Mg4PdAl, (100)-oriented slab, thickness of about 10 Å, with substitution of the outermost Mg by In
functional: PBEsol
average distance from each atom to its closest neighbor: 2.704 Å
separation of the outermost nuclei along the surface normal: 8.472 Å
nearest-neighbor distance between a substituted site and the rest of the film: 2.766 Å

rhombohedral In3Se2 (R-3m, No. 166), P substituting for Se (P_Se), substituted fraction x = 1/14
functional: MS-B86bl
density of states within about 0.4 eV of the Fermi energy: 0.295 states/eV per atom

zinc-blende InN, Cr substituting for In (Cr_In), substituted fraction x = 1/16
functional: MN15
remark: doubtful: the moment doesn't fit the electron count, so bands are partly filled on this k-mesh
calculated largest gap near EF: 0.350 eV
calculated ε(lowest unoccupied) − ε(highest occupied): 0.000 eV
net spin magnetisation per cell: 2.75 Bohr magnetons
largest single-site spin moment (m_max): 2.496 Bohr magnetons
lab value: undoped InN (zincblende, F-43m): band gap 0.61 eV (direct)

Ca2RhNi3Sb4 (C222), Pd substituting for Ni (4-fold site), 1 in 9
functional: PBEsol
substitution energy E_sub: -0.75 eV

Pb5CdSe6 (C2/m), (010) surface, 19.1 Å film
functional: LDA
ionization potential (IP): 4.67 eV

ScPtPdIn (F-43m)
functional: r2SCAN
density of states within about 0.4 eV of the Fermi energy: 0.460 states/eV per atom

monoclinic Hf3ZrS5Te3 (Pm, No. 6)
functional: r2SCANh
calculated ε(lowest unoccupied) − ε(highest occupied): 0.124 eV

tetragonal BPSe4(100) (I-4, No. 82), 8.4 Å thin film
functional: PET-OMat-S (machine-learned potential)
surface energy σ: 0.42 J/m2

triclinic Ag2Ga2SSe3 (P1, No. 1)
functional: HSE06
remark: doubtful: it includes the strain energy of another functional's geometry
enthalpy of formation: -0.43 eV atom⁻¹

trigonal CsTiO6I(11-20) (P312, No. 149), 7.8 Å thin film
functional: vdW-DF2
electron affinity: 5.72 eV

BaCuBiAs (P4/nmm), (100) surface, 8.7 Å film
functional: PBEsol
average distance from each atom to its closest neighbor: 2.733 Å
slab thickness between the outermost nuclei: 6.691 Å
separation of the closest pair of atoms: 2.330 Å

orthorhombic HfTi5Ga6 (Immm, No. 71)
functional: r2SCAN
lattice parameter a: 3.994 Å
lattice parameter b: 7.952 Å
lattice constant c: 12.01 Å

orthorhombic Sc6Ru5Ag (Immm, No. 71)
functional: vdW-DF2
density of states within about 0.4 eV of the Fermi energy: 0.569 states/eV per atom

cubic NpH2 (Fm-3m, No. 225)
functional: r2SCAN
remark: not the ground state; doubtful: the cells may be in different spin or electronic states, so their differences needn't come from the stated change
average volume per atom: 12.1 Å3/atom

monoclinic CoPt2Ni3(010) (Cm, No. 8), 6.6 Å thin film
functional: HSE06
work function φ: 4.43 eV

tetragonal ScZn2Ga (P4/mmm, No. 123), neutral Sc-on-Zn antisite (Sc_Zn), 32-site supercell
functional: LDA
density of states within about 0.4 eV of the Fermi energy: 0.575 states/eV per atom

trigonal PdNiIn3 (P-3m1, No. 164)
functional: PBEsol
density of states within about 0.2 eV of the Fermi energy: 0.320 states/eV per atom

orthorhombic Mg2GeO4(110) (Pbam, No. 55), 8.9 Å thin film
functional: LAK
calculated minimum direct band gap: 1.939 eV
lab value: Mg2GeO4 (spinel, Fd-3m): optical gap 5.1 eV (film, spectroscopic ellipsometry)

triclinic NbSeSI2 (P-1, No. 2), 2D sheet, 2-layer stack
functional: mTASK
electron affinity: 3.26 eV

monoclinic Ta9Re2Si16 (C2, No. 5), intermediate defect pair
functional: PET-OMAD-S (machine-learned potential)
E_int of the pair (< 0 for attraction): -0.581 eV

monoclinic V2CuGa(010) (P2_1/m, No. 11), 7.8 Å thin film
functional: LDA
calculated bandgap energy: 0.00 eV

monoclinic NaFeO2 (Pc, No. 7), Cl substituting for O (Cl_O) (site 2 of 2), substituted fraction x = 1/16
functional: LDA
remark: doubtful: it includes the strain energy of another functional's geometry
substitution energy E_sub: 2.22 eV

titanite-type CaGe2O5 (C2/c), C substituting for Ge (6-fold site), 1 in 8
functional: PET-MAD-S 1.6 (machine-learned potential)
substitution energy E_sub: 4.79 eV

6R-TaSe2 (R3m, No. 160), Zr substituting for Ta (Zr_Ta) (site 1 of 2), substituted fraction x = 1/8
functional: MACE-MPA-0 (machine-learned potential)
remark: doubtful: it includes the strain energy of another functional's geometry
substitution energy E_sub: -1.36 eV